PBEsol gives P at the Σ19 (331)[1-10] symmetric tilt grain boundary in fcc Cu (0.9 solute atoms per nm²) (remark: the same calculation in r2SCAN missed its lab check) a segregation energy at the most stable site, relative to the most stable site in bulk Cu (negative = bound) of -0.50 eV.